DFT results

threefold-coordinated Si atom with one dangling bond and three Si neighbours, near the interface between HfO₂ and Si(001), 0.6 Å into the Si from interface 1, the upper (001) face of Si against HfO2, total charge 0, reaction: among the atoms of Si• + HF, a step that breaks Si-Si, Hf-F and O-H and forms Si-F, Si-H and O-Hf by RPBE (remark: one path at one site in one model; a more direct path may be much lower; an end point may not be fully relaxed; more than one step, with one saddle converged; the path dips below its end; not checked against measurements) -> barrier height for the reverse reaction 1.37 eV
Si(111) with a full layer of H, one on each top Si atom, etch step (*Si)GeBr3 + H(g) → *Si• + GeHBr3(g) (H• breaking the last Ge-Si back bond, from the Ge side), periodic surface cell, 1.15 nm² in area by r2SCAN+rVV10 (remark: this method missed its lab check on barriers; its electronic state is in doubt; semilocal DFT tends to lower or remove radicals' barriers; the saddle covers only a later part of the step; the saddle covers only part of the step) -> reverse activation barrier relative to the adsorbed products 0.74 eV
near-interface regular oxygen atom, a-Al₂O₃ on a-InGaZnO₄, 0.7 Å into the amorphous InGaZnO4 from interface 2, total charge +1, reaction: O-H → H on another O, sought towards the channel's middle by DFT-HSE06 (remark: one path at one site in one model; the products have a lower arrangement; not checked against measurements) -> barrier height for the reverse reaction 0.17 eV, energy change of the reaction (products minus reactants) 0.10 eV
Si_2O≡Si dangling bond near the interface in Si(001)/SiO₂/HfO₂, 0.6 Å into the Si from interface 1, the upper (001) face of Si against SiO2, total charge 0, reaction: Si• + NH3 → Si-NH2 + H by DFT-HSE06 (remark: one path at one site in one model; the bonds that change differ from those named; the released atom ends up bonded, not free; may include a change elsewhere in the stack; the products have a lower arrangement; not checked against measurements) -> barrier height for the reverse reaction 0.86 eV
near-interface Ge dangling-bond defect backed by one Ge and two Si at SiO₂ on relaxed Si₀.₇₅Ge₀.₂₅(001), 1.4 Å into the Si0.75Ge0.25 from interface 1, total charge 0, reaction: Ge• + H2 → Ge-H + H by r2SCAN+rVV10 (remark: one path at one site in one model; the released atom ends up bonded, not free; the same calculation in HSE06 missed its lab check) -> barrier height for the reverse reaction 0.87 eV
2×1-reconstructed Si(001), otherwise H-terminated, reaction GeH3* + H* → GeH2* + H2(g) (elimination from an adsorbed fragment; the group's H leaves with the other site's H) at the two atoms of one dimer (Ge-GeH3 and Ge-H), slab model with a 2.36 nm² lateral cell by rev-vdW-DF2//r2SCAN+rVV10 (remark: not checked against measurements; may be too high, as the path was followed without spin; the path's product lies well above the lowest) -> Ea,rev (from adsorbed products) 0.04 eV, ΔE‡_overall, largest rise from any state to a subsequent one, desorption step included 1.79 eV
GaN(101̄0) at zero adsorbate coverage, etch step *GaCl + Cl2(g) → *GaCl-Cl + Cl (on 1 N) (Cl2 splitting its Cl-Cl bond; once the site has reacted with 1 Cl2), periodic surface cell, 0.99 nm² in area by ωB97M-V//r2SCAN+rVV10 (remark: not checked against measurements; a barrierless path may exist; a higher saddle may lie on the way; a lower path may exist; other bonds change too; the product is barely a minimum; the product isn't quite the equation's; the saddle covers only a later part of the step; the saddle covers only part of the step) -> energy barrier for the back reaction 0.04 eV
2×1-reconstructed Si(001), otherwise H-terminated, reaction Ge2H6(g) → GeH3* + GeH3* (dissociative adsorption; GeH3 goes to the Si atom and GeH3 to the C atom) at the two atoms of one dimer (bare Si and bare C), slab model with a 2.36 nm² lateral cell by r2SCAN+rVV10 (remark: this method missed its lab check on barriers; other bonds change too; the product isn't quite the equation's) -> activation energy for the back reaction 1.14 eV
near-interface V_O at the 4H-SiC(112̄0)/SiO₂ interface, 0.0 Å into the amorphous SiO2 from interface 1, total charge 0, reaction: Si-Si + H2 → Si-H + H-Si by r2SCAN+rVV10 (remark: one path at one site in one model; may include a change elsewhere in the stack; not checked against measurements) -> barrier height for the reverse reaction 1.78 eV
near-interface O vacancy in interface model 2 of SiO₂ on Si(001), 1.4 Å into the Si from interface 1, total charge 0, reaction: Si-Si + H2 → Si-H + H-Si by DFT-HSE06 (remark: one path at one site in one model; may include a change elsewhere in the stack; not checked against measurements) -> barrier height for the reverse reaction 1.90 eV
AsGaIn≡As• defect near the interface of Al₂O₃ on As-ended In₀.₅Ga₀.₅As(001), 1.3 Å into the In0.5Ga0.5As from interface 1, the upper As-terminated (001) face of In0.5Ga0.5As against Al2O3, total charge 0, reaction: As-H + H2O → As-OH + H2 by DFT-r2SCAN (remark: one path at one site in one model; an end point may not be fully relaxed; more than one step, with one saddle converged; the path dips below its end; not checked against measurements) -> barrier height for the reverse reaction 1.15 eV
fluorinated β-Ga₂O₃(010) with 11.6 F/nm², ligand transfer F* + HI → I* + HF, which hands I to a top Ga atom (originally bonded to 3 F and 2 O), periodic surface cell, 1.37 nm² in area by rev-vdW-DF2//r2SCAN+rVV10 (remark: r2SCAN+rVV10 missed its lab check on barriers; a higher saddle may lie on the way; the saddle covers only a later part of the step; the saddle covers only part of the step; the saddle may be that of another motion; the surface is metastable, as it has a lower form) -> reverse activation barrier relative to the adsorbed products 0.50 eV
Si dangling bond (backed by one Ge, one O and one Si) near the interface of HfO₂/SiO₂ on Si₀.₇₅Ge₀.₂₅(001) strained to Si, 0.6 Å into the Si0.75Ge0.25 from interface 1, the upper (001) face of Si0.75Ge0.25 against SiO2, total charge 0, reaction: Si-H → bare Si + H on a nearby anion by DFT-HSE06 (remark: one path at one site in one model; the products have a lower arrangement; this method missed its lab check) -> barrier height for the reverse reaction 0.13 eV, energy change of the reaction (products minus reactants) 3.18 eV
non-crystalline HfO₂ with 6.7 F atoms per square nanometre, etch step *HfF4 + *O + HF(g) + H2O(g) → *HfF4-F + *O-H + H2O(g) (HF splitting its H-F bond over HfF4 and O, with H2O as the proton's relay), 1.19 nm² cell, Hf site starting with 1.96, 2.03 and 2.03 Å bonds to O and 2.16, 2.18, 2.25 and 2.43 Å bonds to F by ωB97M-V//r2SCAN+rVV10 (remark: not checked against measurements; a barrierless path may exist; a higher saddle may lie on the way; one patch of a glass that a learned potential made; one site of one small amorphous model; other bonds change too; the product isn't quite the equation's; the saddle covers only a later part of the step; the saddle covers only part of the step; the surface is metastable, as it has a lower form) -> reverse activation barrier relative to the adsorbed products 0.33 eV
SrO termination of the clean tetragonal SrTiO₃(001) surface, etch step *OH + *OH → *O + H2O(g) (H2O forming from OH and a neighbouring OH; once the site has reacted with 2 HCl), periodic surface cell, 1.21 nm² in area by ωB97M-V//r2SCAN+rVV10 (remark: not checked against measurements; a higher saddle may lie on the way; the initial surface may have a lower form; the product is barely a minimum; the saddle covers only a later part of the step; the saddle covers only part of the step) -> reverse activation barrier relative to the adsorbed products 0.05 eV
α-cristobalite SiO2(101) with 4.9 single silanols per nm², reaction O-Hf(NEtMe)3* + AcOH → O-Hf(NEtMe)2(OAc)* + HNEtMe (co-reactant's ligand exchange; following O-H* + Hf(NEtMe)4 → O-Hf(NEtMe)3* + HNEtMe; the grafted Hf is bonded to one O and one OH of the surface), 1.63 nm² cell by rev-vdW-DF2//r2SCAN+rVV10 (remark: r2SCAN+rVV10 missed its lab check on barriers; a higher saddle may lie on the way; other bonds change too; the saddle may be that of another motion) -> Ea,rev (from adsorbed products) 1.42 eV
V_O defect in the interface region of a-HfO₂ on a-InGaZnO₄, 0.1 Å into the amorphous InGaZnO4 from interface 2, total charge +2, reaction: H in the O vacancy + H on a nearby anion → the vacancy + H2 by DFT-r2SCAN (remark: one path at one site in one model; not checked against measurements) -> barrier height for the reverse reaction 0.14 eV
O vacancy close to the Si(001)/Si₄O₅N₂ interface, 0.3 Å into the amorphous Si4O5N2 from interface 1, total charge 0, reaction: Si-Si + HF → Si-F + H-Si by RPBE (remark: one path at one site in one model; not checked against measurements) -> barrier height for the reverse reaction 2.31 eV
bare m-ZrO₂(1̄11) surface, etch step *ZrBr + HBr(g) → *ZrBr-Br + H (on 1 O) (HBr splitting its H-Br bond; once the site has reacted with 1 HBr), periodic surface cell, 1.33 nm² in area by ωB97M-V//r2SCAN+rVV10 (remark: not checked against measurements; a barrierless path may exist; a higher saddle may lie on the way; other bonds change too; the product isn't quite the equation's; the saddle covers only a later part of the step; the saddle covers only part of the step) -> energy barrier for the back reaction 0.78 eV
β-Si₃N₄(0001) with surface group densities of 6.0 nm⁻² for NH₂ and 6.0 nm⁻² for NH, etch step (*N)2(*NH)Zr(NH2) + HCl(g) → (*N)2(*NH)ZrCl + NH3(g) (HCl replacing NH2; Zr in place of the reacting Si atom; the site also has a dative bond to *NH), simulation box with 1.50 nm² in-plane area by HSE06-D3(BJ)//r2SCAN+rVV10 (remark: r2SCAN+rVV10 missed its lab check on barriers; a barrierless path may exist; a higher saddle may lie on the way; the saddle covers only a later part of the step; the saddle covers only part of the step; the saddle may be that of another motion) -> Ea,rev (from adsorbed products) 0.27 eV
hydroxylated α-Al₂O₃(0001) with 15.3 bridging OH/nm², reaction O-H* + BCl3 → O-BCl2* + HCl (first ligand exchange), slab model with a 1.37 nm² lateral cell by r2SCAN+rVV10 (remark: this method missed its lab check on barriers; other bonds change too) -> Ea,rev (from adsorbed products) 0.26 eV, ΔE‡_overall, largest rise from any state to a subsequent one, desorption step included 0.77 eV
a regular O atom near the interface of amorphous HfO2 on amorphous InGa3Zn2O8, 5.8 Å into the amorphous HfO2 from interface 1, total charge +1, reaction: O-H → H on another O, sought towards the channel's middle by DFT-HSE06 (remark: one path at one site in one model; an end point may not be fully relaxed; not checked against measurements) -> barrier height for the reverse reaction 0.32 eV
an O vacancy near the interface of amorphous Al2O3 on amorphous InGaZn4O7, 2.2 Å into the amorphous InGaZn4O7 from interface 1, total charge +2, reaction: H in the O vacancy + H on a nearby anion → the vacancy + H2 by HISS (remark: one path at one site in one model; not checked against measurements) -> barrier height for the reverse reaction 0.41 eV
adsorbate-free Mo(110), reaction NMe2* + H* → HNMe2 (ligand's removal by adsorbed hydrogen; following HNMe2 → NMe2* + H*), slab model with a 1.12 nm² lateral cell by rev-vdW-DF2//r2SCAN+rVV10 (remark: not checked against measurements; its electronic state is in doubt) -> Ea,rev (from adsorbed products) 0.82 eV
SiO2 on Si0.5Ge0.5(001) strained to Si, Si dangling bond (backed by two Si and one Ge, a model of the Pb1 centre) near the interface, 1.0 Å into the Si0.5Ge0.5 from interface 1, total charge +1, reaction: Si-H + H on an anion → bare Si + H2 by DFT-r2SCAN (remark: one path at one site in one model; the products have a lower arrangement; a lower spin state wasn't relaxed; the same calculation in HSE06 missed its lab check) -> barrier height for the reverse reaction 0.42 eV
an O vacancy near the interface of amorphous Al2O3 on amorphous In3GaZn2O8, 2.2 Å into the amorphous Al2O3 from interface 1, total charge 0, reaction: the O vacancy + H2 → 2 H on its cations by r2SCAN+rVV10 (remark: one path at one site in one model; may include a change elsewhere in the stack; not checked against measurements) -> barrier height for the reverse reaction 0.28 eV
Ga dangling bond with two As and one O back-bond near the Al₂O₃/Ga-terminated GaAs(001) interface, 0.5 Å into the GaAs from interface 2, the lower cation-terminated (001) face of GaAs against Al2O3, total charge +1, reaction: Ga-H → bare Ga + H in a nearby bond by DFT-r2SCAN (remark: one path at one site in one model; not checked against measurements) -> barrier height for the reverse reaction 0.12 eV
O-vacancy defect near the Hf₀.₅Zr₀.₅O₂(100) (orthorhombic)/SiO₂ (amorphous) interface, 1.8 Å into the amorphous SiO2 from interface 1, total charge 0, reaction: Si-Si + H2 → Si-H + H-Si by r2SCAN+rVV10 (remark: one path at one site in one model; the products have a lower arrangement; not checked against measurements) -> barrier height for the reverse reaction 1.99 eV, energy change of the reaction (products minus reactants) 0.36 eV
N vacancy near the Si₃N₄/polar-GaN interfaces, 3.4 Å into the amorphous Si3N4 from interface 1, the Ga face, (0001), of GaN against Si3N4, total charge +2, reaction: H in the N vacancy → the vacancy + H on a nearby anion by HISS (remark: one path at one site in one model; not checked against measurements) -> barrier height for the reverse reaction 2.10 eV
near-interface regular oxygen atom, a-Al₂O₃ on a-InGa₃Zn₂O₈, 5.2 Å into the amorphous Al2O3 from interface 1, total charge +1, reaction: O-H → H on another O, sought towards the channel's middle by DFT-r2SCAN (remark: one path at one site in one model; not checked against measurements) -> barrier height for the reverse reaction 1.08 eV
Ge(110) with a full layer of H, one on each top Ge atom, etch step (*Ge)GeF3 + HF(g) + NH3(g) → *GeH + GeF4(g) + NH3(g) (HF breaking the last Ge-Ge back bond, with NH3 as the proton's relay; once the site has reacted with 2 HF), periodic surface cell, 1.36 nm² in area by HSE06-D3(BJ)//r2SCAN+rVV10 (remark: r2SCAN+rVV10 missed its lab check on barriers; a higher saddle may lie on the way; a lower path may exist; the saddle covers only a later part of the step; the saddle covers only part of the step) -> reverse activation barrier relative to the adsorbed products 0.53 eV